Calculated properties

compound & symmetry & case & theory & cell length a [Å] & unit-cell parameter b [Å] & unit-cell edge length c [Å] & average nearest-neighbor distance at the 4-coordinate dopant site [Å] & change in average atomic volume [%] \\
\hline
Ge1 Si4 & Cm, no. 8 & P-on-Si substitution (P$_{\mathrm{Si}}$) (site 1 of 8), 1 out of 24 & GGA-PBE & 6.778 & 3.910 & 15.99 & 2.367 & -0.639 \\